Simulation summary

| Crystal | Space group | Case | Method | Result |
|---|---|---|---|---|
| ordered Ga0.625Al0.375Sb | Cm | - | DFT-HSE06 | computed widest band gap in the vicinity of the Fermi level 1.030 eV; computed E_LUMO − E_HOMO 1.030 eV |
| (010)-oriented W2MoVO8 surface | Cmm2 | 6.8 Å thick film | DFT-r2SCAN | maximum site-projected spin moment 1.417 Bohr magnetons |
| HfTi2N3 | P-1 | - | r2SCAN+SOC | electronic DOS in a window of about ±0.4 eV centered on the Fermi energy 0.410 states/eV per atom |
| (100)-oriented NbZnGa surface | P4/nmm | 5.5 Å thick film | r2SCAN+SOC | work function φ 4.51 eV |
| yttrium(III) bromide | R-3 | free-standing 2D crystal, 4 monolayers | MS-B86bl | computed band gap 4.39 eV |
| MnAu14Ge | Amm2 | - | DFT-PBEsol | electronic DOS in a window of about ±0.4 eV centered on the Fermi energy 0.377 states/eV per atom; spin polarisation near the Fermi level -11.19 %; maximum site-projected spin moment 4.029 Bohr magnetons |
| La2Ni4P3 | I-4m2 | (100) surface, 5.9 Å film | DFT-PBEsol | surface energy per unit area 1.62 J/m2 |
| Au4AgCu2 | Pbam | - | r2SCAN+D3(BJ)-ATM | electronic DOS in a window of about ±0.4 eV centered on the Fermi energy 0.294 states/eV per atom |